| formula | symmetry | case | method | remark | result |
|---|---|---|---|---|---|
| single gas-phase pair of neutral Na and Sb atoms | - | positive sign corresponds to δ+ on Sb, lowest electronic state obtained | scalar-relativistic r2SCAN | - | electric dipole moment at an internuclear distance of 0.5 Å 2.12 D; electric dipole moment at an internuclear distance of 0.6 Å 2.01 D; electric dipole moment at an internuclear distance of 0.7 Å -0.33 D; electric dipole moment at an internuclear distance of 0.8 Å -4.59 D; electric dipole moment at an internuclear distance of 0.9 Å -3.47 D; electric dipole moment at an internuclear distance of 1 Å -3.65 D |
| fluorinated α-Al2O3(0001), with 15.3 F per nm² | - | reaction Al(hfac)* + F* + Hhfac(g) → Al(hfac)2* + HF(g) at a top Al atom (originally bonded to 3 O and 3 F), 1.37 nm² cell | RPBE//r2SCAN+rVV10 | not checked against measurements; a state may be metastable | reaction energy for uptake of the ligand -0.32 eV |
| gas-phase dissociation CF3COMe⁺ → CH3C(O)CF2⁺ + F | - | parent molecule: 1,1,1-trifluoroacetone | ωB97M-V//ωB97X-D3(BJ) | not checked against measurements | fragmentation energy at 0 K 3.16 eV |
| polar orthorhombic (Pca21) ZrO2 with Ge on 3.12% of the cation sites and Ti on 3.12% of the cation sites | - | stress-free, one quasi-random Zr30GeTiO64 cell, single domain, axis 1 the long one and 3 along the polarization as counted from fluorite | r2SCAN+rVV10 | not checked against measurements | C$_{11}$ 305 GPa; C$_{22}$ 364 GPa; C$_{33}$ 370 GPa; C$_{23}$ 117 GPa; C$_{13}$ 85 GPa; C$_{12}$ 109 GPa |
| InGaZnO$_{4}$ (amorphous, quench rate = 270 K/ps) | - | Ga atom (bonded to 4 O; 3.97 Å from the defect) (the lower in coupling of 2 such) at interstitial H (charge -1; as H on metal; nearest metals Zn at 1.6 Å, In at 1.8 Å, Ga at 2.5 Å, Zn at 3.0 Å and In at 3.2 Å) | LAK on r2SCAN geometries | such values missed their lab check; a learned potential made the glass; usually not the lowest form at this charge | ⁷¹Ga C_Q -16.9 MHz |
| the aqueous cleavage of the Si-O bond of Si(OSiH3)2(OH)-OSiH3 (a cluster model of SiO2) by H2SO4 | - | 3 further explicit waters, etchant at 1 mol/L, its parts already together, associative path | PBE0-D3(BJ)/SMD//B3LYP-D4 | this method missed its lab check | ΔG(separated reactants → reactant complex) at 25 °C 22.1 kJ/mol; free energy of TS1 (Si–O formation with H transfer) relative to the isolated reactants at 25 °C 69.0 kJ/mol; Gibbs free energy of the intermediate (adduct) relative to the separated reactants at 25 °C 71.6 kJ/mol; G$_{rel}$ of the product complex (25 °C, reference: infinitely separated reactants) 39.0 kJ/mol |
| amorphous In-Ga-Zn oxide (In:Ga:Zn = 4:1:1) | - | In atom (bonded to 6 O at 2.08 to 2.46 Å), defect-free, quenched sample 3 | r2SCAN | such values missed their lab check, which had only other elements; a learned potential made the glass | ¹¹⁵In NMR quadrupolar coupling parameter C_Q -112 MHz; η$_{Q}$ 0.37 |
| the gas-phase dissociation Mo(CO)4(PH3) → Mo(CO)3(PH3) + CO | - | - | PBE0-D3(BJ)//ωB97X-D3(BJ) | not checked against measurements | bond dissociation energy at 0 K 1.74 eV |
| gaseous P(SiH3)⁺ | - | doublet, rearranged, cation of: (silyl)phosphorus | ωB97X-D3(BJ) | - | zero-point vibrational energy (ZPVE) 0.657 eV; harmonic wavenumber of the lowest-frequency vibration 111 cm⁻¹; maximum harmonic vibrational wavenumber 2439 cm⁻¹ |
| Ga_i in amorphous Al$_{2}$O$_{3}$ | - | charge state +3, averaged over the lowest-energy site in each cell | r2SCAN | this method missed its lab check; a learned potential made the glass | nearest-neighbor distance of Ga 1.82 Å |
| reaction TiI4(g) + e⁻ → TiI3⁺(g) + I⁻(g) + e⁻ | - | - | B2GP-PLYP-D3(BJ)//ωB97X-D3(BJ) | not checked against measurements | thermochemical threshold E$_{th}$(0 K) 7.82 eV |
| the reaction C2H4* → CH2CH* + H* on Al/Co-terminated CoAl(110) | - | - | harmonic transition-state theory on rev-vdW-DF2 | this method missed its lab check on barriers | log10 of the rate constant of the forward reaction in s⁻¹ at 200 °C 11.1; log10 of the rate constant of the forward reaction in s⁻¹ at 300 °C 11.5; log10 of the rate constant of the forward reaction in s⁻¹ at 400 °C 11.8; log10 k$_{b}$ (s⁻¹ per site, unit coverages) at 300 °C 8.4; log10 of the reactive sticking coefficient at 300 °C 0.0 |
| amorphous mixed oxide of indium, gallium and zinc in the atomic proportions 5:1:6 | - | O atom (bonded to 1 In, 1 Ga and 2 Zn; 3.29 Å from the defect) at an O vacancy holding one H (charge -1; as H on metal; the missing O was bonded to 1 In, 1 Ga and 2 Zn; nearest metals Zn at 1.9 Å, Ga at 1.9 Å, In at 2.2 Å, Zn at 2.3 Å and Zn at 3.4 Å) | HSE06 on r2SCAN geometries | such values missed their lab check; a learned potential made the glass; it may ionize in a larger cell; metals trap two of the electrons, and in HSE06 such forms are almost never as stable as charge +1; the sign means little, as η is near 1 | oxygen-17 quadrupolar coupling C_Q 3.18 MHz |
| SiO$_{2}$/Si(110) stack | - | Si vacancy (charge +1; spin moment 1 μB; 1.0 Å into the Si from the interface; nearest its centre are O at 1.6 Å, O at 1.7 Å and Si at 1.8 Å) in a stack | PBEsol on HSE06 geometries | atoms' shifts narrowly missed their lab check; one small model of the interface; atoms move off their sites | defect-induced Si 2p core-level binding-energy shift without final-state effects, for an individual atom 3.9 Å from the defect centre 0.24 eV; defect-induced Si 2p core-level binding-energy shift without final-state effects, for an individual atom 4.0 Å from the defect centre 0.12 eV; initial-state O 1s core-electron binding energy shift (ΔCEBE) induced by the defect on one atom lying 4.1 Å from its centre, the lower in value of 2 classes at that radius 0.24 eV; change in O 1s binding energy on introducing the defect (initial-state model, single atom, higher in value of 2 kinds of site 4.1 Å from the defect centre) 0.30 eV |
| α-quartz SiO2 | P3221 | Y on Si's site, charge 0, spin 1/2, about C1 symmetry | HSE06 | - | net unpaired spin on all oxygen atoms combined 1.01 electrons; net unpaired spin on all silicon atoms combined 0.00 electrons; net unpaired spin on all yttrium atoms combined -0.01 electrons |
| cubic boron monoarsenide | F-43m | $\mathrm{H_{i}}$, most stable configuration of each charge state | DD-r2SCAN | not checked against measurements | acceptor ionization energy (0/−) 1.02 eV; pressure dependence of the (0/-1) level above E$_{V}$, d(E$_{T}$ − E$_{V}$)/dP -13 meV/GPa; pressure coefficient of E$_{C}$ − ε(0/-1) 6 meV/GPa |
| interstitial H in amorphous In-Ga oxide (In:Ga = 1:1) | - | 180-atom sample no. 4, Fermi level at the conduction band minimum, against ½H2 | r2SCAN | a learned potential made the glass; not checked against measurements | defect formation energy at the lowest-energy site, q = +1 -1.35 eV; formation energy E$_{f}$ at the most favorable site for charge -1, with the -1 state restricted to the hydride 0.65 eV |
| bare NiAl(110) surface | - | O atom (in CO; bonded to C) of reacted Cr(CO)6 (split into C5CrO5 (on Al and Ni) and CO (on Ni)), at a coverage of 1.08/nm² | RPBE ΔSCF on r2SCAN+rVV10 geometries | its lab check passed, but had no case like this; other products may be lower | E$_{B}$(O 1s) (E$_{F}$ = 0, calibrated to one experimental line) 532.27 eV |
| scandium monosilicide | Cmcm | (021) facet, outer planes as cut: Si/Si/Sc/Sc at depths of 0.0/0.5/1.6/1.8 Å, axes: 4.0 × 9.9 × 3.7 Å | RPBE//rev-vdW-DF2 | not checked against measurements | surface formation energy (at mid-range chemical potentials) 1.9 J/m^2 |
| H-terminated Si(100)-(2×1) (one H per dimer atom) | - | C atom (in C5H13AlO; bonded to H, O and 2 C) of reacted AlMe2(OiPr) (inserted into a surface Si-Si bond), at a coverage of 0.85/nm² | PBEsol ΔSCF on r2SCAN+rVV10 geometries | its lab check passed, but had no case like this; other products may be lower; less sure, as electrons probably drifted into a level that the hole pulls down | E$_{B}$(C 1s) (adsorbate-free surface E$_{vac}$ = 0, calibrated to one experimental line) 291.74 eV |
| H-covered 4H-SiC(0001) | - | band of the Si-H stretch of SiH bonded to three C (one mode per cell) at the reacting site before the step SiH3(g) + H* → SiH4(g) (at a surface Si atom), 1.0 nm² supercell | PBEsol | - | bond length averaged over the stretching bonds 1.506 Å |
| In/Ta-codoped HfO$_{2}$ in the antipolar Pbca phase, 3.12 cation% In and 3.12 cation% Ta | - | zero external stress, random alloy modelled by one Hf$_{30}$InTaO$_{64}$ SQS | HSE06 on r2SCAN+rVV10 geometries | not checked against measurements | offset of the highest occupied level from that of the polar Pca2_1 phase, aligned at the anions -0.12 eV; CBO with respect to the polar Pca21 phase, aligned at the anions -0.06 eV |
| the gas-phase dissociative ionization e⁻ + SiMeI → SiI + CH3⁺ + 2 e⁻ | - | - | PBE0-D3(BJ)//ωB97X-D3(BJ) | not checked against measurements | thermochemical threshold E$_{th}$(0 K) 12.93 eV |
| a free-standing (100) film of 8 cation layers cut from tetragonal (P42/nmc) HfO2 | - | indexed on a 3.6 × 3.6 × 5.2 Å cell, with 1 H2O taken up on each face per 37 Å² cell | r2SCAN+rVV10 | not checked against measurements; it may have no barrier to the lower form; sensitive to the arrangement of H; only metastable | d_7,8 (cation layers numbered from the higher-E$_{vac}$ surface) 1.447 Å |